We ran RPBE on diffusion of the pair of substitutional P and a vacancy on Si sites along the (112)[1-10] symmetric tilt grain boundary in C11b MoSi2 (remark: not checked against measurements) and found that its energy change on moving the defect from bulk MoSi₂ to the boundary (negative if energetically favourable) is -1.83 eV.